a regular C-O bond near the interface of SiO2 on 4H-SiC(1-100), 0.4 Å into the amorphous SiO2 from interface 1, total charge 0, reaction: C-O + H2 → C-H + H-O by HSE06 + transition-state theory with a kT/h prefactor (remark: one path at one site in one model; may include a change elsewhere in the stack; not checked against measurements) → log10(k_forward [s⁻¹]), ZPE included, at 125 °C -19.9, log10(k_forward [s⁻¹]), ZPE included, at 400 °C -6.3, log10 of the backward rate constant in s⁻¹, including ZPE correction, at 125 °C -38.1, log10 of the backward rate constant in s⁻¹, including ZPE correction, at 400 °C -17.0
an O dangling bond (backed by one Si) near the interface of SiO2 on Si(110), 5.7 Å into the amorphous SiO2 from interface 1, total charge 0, reaction: O-H → bare O + H on a nearby anion by RPBE + transition-state theory with a kT/h prefactor (remark: one path at one site in one model; not checked against measurements) → log10(k_forward [s⁻¹]), ZPE included, at 125 °C -15.9, log10(k_forward [s⁻¹]), ZPE included, at 400 °C -3.9
Si₂Ge≡Ge• centre near the SiO2/relaxed Si0.5Ge0.5(001) interface, 0.5 Å into the Si0.5Ge0.5 from interface 2, total charge 0, reaction: Ge-H + NH3 → Ge-NH2 + H2 by HSE06 + transition-state theory with a kT/h prefactor (remark: one path at one site in one model; the bonds that change differ from those named; an end point may not be fully relaxed; not checked against measurements) → log10(k_forward [s⁻¹]), ZPE included, at 125 °C -4.5, log10(k_forward [s⁻¹]), ZPE included, at 400 °C 2.8, log10 of the backward rate constant in s⁻¹, including ZPE correction, at 125 °C 10.3, log10 of the backward rate constant in s⁻¹, including ZPE correction, at 400 °C 11.6
SiO2 on Si0.75Ge0.25(001) pseudomorphic to Si, Si dangling bond (backed by two Si and one Ge, a model of the Pb1 centre) near the interface, 1.0 Å into the Si0.75Ge0.25 from interface 1, total charge 0, reaction: Si• + NH3 → Si-NH2 + H by HSE06 + transition-state theory with a kT/h prefactor (remark: one path at one site in one model; the bonds that change differ from those named; the released atom ends up bonded, not free; not checked against measurements) → log10(k_forward [s⁻¹]), ZPE included, at 125 °C -7.0, log10(k_forward [s⁻¹]), ZPE included, at 400 °C 1.4
a Si dangling bond (backed by three Si) near the interface of HfSiO4 on Si(001), 0.6 Å into the Si from interface 1, the upper (001) face of Si against HfSiO4, total charge +1, reaction: Si-H + H on an anion → bare Si + H2 by r2SCAN + transition-state theory with a kT/h prefactor (remark: one path at one site in one model; the H2 is bound to the site; the reactants have a lower arrangement; the same calculation in HSE06 missed its lab check) → log10(k_forward [s⁻¹]), ZPE included, at 125 °C 7.7, log10(k_forward [s⁻¹]), ZPE included, at 400 °C 10.0
vacant oxygen site near the boundary between amorphous SiO2 and the (-201) face of β-phase Ga2O3, 5.1 Å into the amorphous SiO2 from interface 1, total charge 0, reaction: Si-Si + H2O → Si-OH + H-Si by RPBE + transition-state theory with a kT/h prefactor (remark: one path at one site in one model; an end point may not be fully relaxed; not checked against measurements) → log10(k_forward [s⁻¹]), ZPE included, at 125 °C 2.8, log10(k_forward [s⁻¹]), ZPE included, at 400 °C 7.1
O vacancy close to the interface of a HfO2/SiO2 gate stack on Si0.5Ge0.5(001) biaxially strained to match Si, 0.3 Å into the Si0.5Ge0.5 from interface 1, the upper (001) face of Si0.5Ge0.5 against SiO2, total charge 0, reaction: Si-Si + H2O → Si-OH + H-Si by HISS + transition-state theory with a kT/h prefactor (remark: one path at one site in one model; the molecule starts bonded to another atom; not checked against measurements) → log10(k_forward [s⁻¹]), ZPE included, at 125 °C -29.6, log10(k_forward [s⁻¹]), ZPE included, at 400 °C -12.0
dangling bond on an N atom bonded to two Si and one Al, near Si3N4/polar-Al0.25Ga0.75N interfaces, 1.2 Å into the amorphous Si3N4 from interface 1, the metal face, (0001), of Al0.25Ga0.75N against Si3N4, total charge 0, reaction: N-H → bare N + H on a nearby anion by HISS + transition-state theory with a kT/h prefactor (remark: one path at one site in one model; not checked against measurements) → log10(k_forward [s⁻¹]), ZPE included, at 125 °C 1.8, log10(k_forward [s⁻¹]), ZPE included, at 400 °C 6.6, log10 of the backward rate constant in s⁻¹, including ZPE correction, at 125 °C 2.0, log10 of the backward rate constant in s⁻¹, including ZPE correction, at 400 °C 6.7
intact Hf-O bond near the interface of m-HfO2(001) on amorphous SiO2, 0.1 Å into the monoclinic HfO2 from interface 2, total charge 0, reaction: among the atoms of Hf-O + H2, a step that breaks Si-O and H-H and forms Si-H, Si-O and O-H by HSE06 + transition-state theory with a kT/h prefactor (remark: one path at one site in one model; a more direct path may be much lower; not checked against measurements) → log10(k_forward [s⁻¹]), ZPE included, at 125 °C -16.2, log10(k_forward [s⁻¹]), ZPE included, at 400 °C -4.1, log10 of the backward rate constant in s⁻¹, including ZPE correction, at 125 °C 2.9, log10 of the backward rate constant in s⁻¹, including ZPE correction, at 400 °C 7.2
ordinary Si–O bond near the interface between the SiO2 film and the polar surfaces of GaN, 1.4 Å into the amorphous SiO2 from interface 2, the N face, (000-1), of GaN against SiO2, total charge 0, reaction: Si-O + H2 → Si-H + H-O by r2SCAN + transition-state theory with a kT/h prefactor (remark: one path at one site in one model; the bonds that change differ from those named; may include a change elsewhere in the stack; not checked against measurements) → log10(k_forward [s⁻¹]), ZPE included, at 125 °C -26.5, log10(k_forward [s⁻¹]), ZPE included, at 400 °C -10.2, log10 of the backward rate constant in s⁻¹, including ZPE correction, at 125 °C -1.9, log10 of the backward rate constant in s⁻¹, including ZPE correction, at 400 °C 4.4
a Ge dangling bond (backed by three Ge) near the interface of GeO2 on Ge(001), 0.9 Å into the Ge from interface 1, total charge 0, reaction: Ge• + HCl → Ge-Cl + H by HSE06 + transition-state theory with a kT/h prefactor (remark: one path at one site in one model; an end point may not be fully relaxed; may include a change elsewhere in the stack; not checked against measurements) → log10(k_forward [s⁻¹]), ZPE included, at 125 °C -4.5, log10(k_forward [s⁻¹]), ZPE included, at 400 °C 2.9, log10 of the backward rate constant in s⁻¹, including ZPE correction, at 125 °C 8.9, log10 of the backward rate constant in s⁻¹, including ZPE correction, at 400 °C 10.8
an O vacancy near the interface of Al2O3 on As-terminated In0.5Ga0.5As(001), 1.8 Å into the amorphous Al2O3 from interface 1, the upper As-terminated (001) face of In0.5Ga0.5As against Al2O3, total charge +2, reaction: H in the O vacancy + H on a nearby anion → the vacancy + H2 by HSE06 + transition-state theory with a kT/h prefactor (remark: one path at one site in one model; the H2 is bound to the site; the reactants have a lower arrangement; not checked against measurements) → log10(k_forward [s⁻¹]), ZPE included, at 125 °C 7.1, log10(k_forward [s⁻¹]), ZPE included, at 400 °C 9.7